Pt-Ga-Sn compound Pt₆GaSn in Fm3̄m; MS2; density of electronic states g(E) within roughly 0.2 eV on either side of the Fermi level 0.491 states/eV per atom
Fe2Co2Si in R-3m, on the lattice of Fe2Co2Al; DFT (PBEsol); magnetic moment 1.44 μB/atom
N-niobium pentoxide, -2.4% isotropic strain within the (001) plane; DFT (r2SCAN) (remark: doubtful: the cell isn't fully relaxed); E_strain 20.23 meV/atom; average in-plane stress (σ_xx + σ_yy)/2 (tensile > 0) -9.532 GPa
TiCr5Ga2 in P-4m2, +3% uniaxial strain along [100], other dimensions held; hybrid DFT (HSE06); density of electronic states g(E) within roughly 0.2 eV on either side of the Fermi level 0.380 states/eV per atom
Zr-V-Al compound Zr₂VAl₃ in R3̄m, alternating spin-up and spin-down (101̄0) planes; DFT (PBEsol); density of electronic states g(E) within roughly 0.4 eV on either side of the Fermi level 0.902 states/eV per atom; maximum local spin moment 0.000 μ_B; energy difference E − E_FM (reference initialized as FM) -2.67 meV per V atom
Ag-Cu compound AgCu in P4/mmm, uniaxial strain ε = -2% along [100]; DFT (PBEsol); E_strain 1.903 meV/atom
barium strontium palladium telluride Ba₃SrPd₄Te₄ in C2; DFT (PBEsol) (remark: doubtful: the gap is so narrow that the bands may be inverted); harmonic mean of the directional hole effective masses 0.402 mₑ
HfZrSn2O8 in Pm; SevenNet-l3i5 (machine-learned potential); ΔH_f -2.44 eV atom⁻¹
Mg-Hf-Pt-Zn compound MgHfPtZn in P4₂/mmc; mBEEF; ΔH_f -0.69 eV atom⁻¹
tetragonal CaTiO3 in I4/mcm, -1.5% uniaxial strain along [001]; SCAN (remark: doubtful); electron effective mass m* 0.80 mₑ
silver chromium oxide Ag₂CrO₂ in P3̄m1, parallel (FM) spin order; TASK; magnetic moment 0.54 μB/atom
uranium palladium antimonide UPdSb₂ in P4/nmm, +2% isotropic strain within the (001) plane; hybrid DFT (HSE06) (remark: doubtful: the cells may be in different spin or electronic states, so their differences needn't come from the stated change); density of electronic states g(E) within roughly 0.4 eV on either side of the Fermi level 0.461 states/eV per atom; maximum local spin moment 2.408 μ_B